compound, space group, system, method, remark, highest zone-center phonon [cm-1]
Ba₂CaN₂, "I4/mmm, no. 139", -, PBEsol, without LO-TO splitting, 405
NbS2, -, "sheet, +2% uniaxial strain in its plane, at right angles to a shortest lattice vector, other dimensions held", PET-OMat-S (machine-learned potential), without LO-TO splitting, 370
Cu9ZnGa2, P4/mmm, -, PET-OMat-S (machine-learned potential), without LO-TO splitting, 218
RbKNaP, "P6₃mc, no. 186", -, SOGGA, without LO-TO splitting, 179
AgCuBi, "I4/mmm, no. 139", -, PET-MAD-S 1.6 (machine-learned potential), without LO-TO splitting, 166
MgCdSn₄O₆, "Pm, no. 6", -, MACE-MPA-0+D3(BJ) (machine-learned potential), without LO-TO splitting, 547
Cu₂ZnZrSSe₃, "P1, no. 1", -, PET-MAD-S 1.6 (machine-learned potential), without LO-TO splitting, 355
Zr₃Nb₃Ir₂, "Pmm2, no. 25", -, PET-OMat-S (machine-learned potential), without LO-TO splitting, 278